## Fr2PdTe2 (space group Immm)
r²SCAN+rVV10 results
dNN(Pd–Te): 2.67 angstrom
dNN(Fr–Te): 3.87 angstrom

## AgVBr4 (space group C2/c)
r²SCAN+U+rVV10 results
dNN(V–Br): 2.52 angstrom
dNN(Ag–Br): 2.72 angstrom

## TiFeCoIn (space group F-43m)
r²SCAN results
dNN(Fe–In): 2.65 angstrom
dNN(Ti–Co): 2.65 angstrom
dNN(Ti–Fe): 2.65 angstrom

## VCu5Al2 (space group P4/mmm)
r²SCAN results
dNN(Cu–Al): 2.52 angstrom
first-neighbor distance r(Cu–Cu): 2.52 angstrom
dNN(V–Cu): 2.56 angstrom